FeCoF2Cl2 [Cmmm]
functional: rSCAN
maximum site-projected spin moment: 3.626 Bohr magnetons

LaCeBr6 [P-6]
functional: GGA-PBE
maximum site-projected spin moment: 0.993 Bohr magnetons

Bi2MnFeO6 [P21/c]
functional: PBE+U
maximum site-projected spin moment: 4.250 Bohr magnetons

Nb2TiVO8 [Cm]
functional: GGA-PBEsol
remark: doubtful
maximum site-projected spin moment: 1.245 Bohr magnetons